When NbWB3 (Cmcm) is calculated with DFT-r2SCAN, the volume is 9.7 Å³ per atom.

When Be1 Bi2 K4 (R$\bar{3}$m) is calculated with r2SCAN+rVV10, the formation energy from the elements is -0.38 eV per atom.

When Ge1 Se1 Te1 (Immm) is calculated with r2SCAN+rVV10, the number of 4s electrons per germanium atom in filled states is 1.4, the occupied Ge 4s band center relative to the Fermi level is -10.07 eV, the number of 4p electrons per germanium atom in filled states is 2.3, the number of 5s electrons per tellurium atom in filled states is 1.8, the occupied Te 5s band center relative to the Fermi level is -11.51 eV and the number of 5p electrons per tellurium atom in filled states is 4.1.

When Pd2 Pt3 Rh3 (C2/m) is calculated with DFT-r2SCAN, the mean atomic spin moment of palladium including its induced spin density is 0.32 μ_B.